Compound; Case; Functional; Remark; Initial-state ΔBE(O 1s) vs. the O mean in the defect-free film [eV]; Initial-state O 1s core-level binding energy shift relative to the same atom in the defect-free structure [eV]
amorphous InGaZnO₄ quenched at 270 K/ps; "O atom (bonded to 1 In and 3 Zn; 2.86 Å from the defect) at interstitial H (charge -1; as a hydroxyl; nearest metals Ga at 2.3 Å, Ga at 2.3 Å, Zn at 2.4 Å, Zn at 2.5 Å and In at 3.2 Å)"; r²SCAN; "not checked against measurements; a learned potential made the glass; metals trap two of the electrons, and in HSE06 such forms are almost never as stable as charge +1; includes a lasting rearrangement of the glass; without the cell's charged background, about 0.2 eV higher per unit of positive charge; with the core hole its sign may differ"; 0.33; 0.16